With r2SCAN meta-GGA, we obtain for SrCaCr$_{2}$O$_{8}$ (I-4m2, #119) a bulk modulus of 72 GPa. Calculations on Sc$_{2}$Y$_{2}$GaN$_{5}$ (R-3m, #166) with DFT (PBEsol) yield a bulk modulus of 191 GPa. Calculations on Ga$_{6}$InP$_{6}$Sb (R3m, #160) with PET-OMat-S (machine-learned potential) yield a bulk modulus of 65 GPa. With SG4, we obtain for RhPd$_{7}$ (Fm-3m, #225) a bulk modulus of 216 GPa. Calculations on Sc$_{4}$CPb$_{2}$ (I4/mmm, #139) with HSE06 hybrid DFT yield a bulk modulus of 81 GPa. With DFT (PBEsol), we obtain for ScHfAu$_{4}$Si$_{2}$ (Amm2, #38) a bulk modulus of 154 GPa. With SevenNet-0 (machine-learned potential), we obtain for Cr$_{3}$Ru$_{7}$ (C2/m, #12) a bulk modulus of 245 GPa. Calculations on Ni$_{2}$CuAl (P2/m, #10) with MACE-MPA-0 (machine-learned potential) yield a bulk modulus of 155 GPa.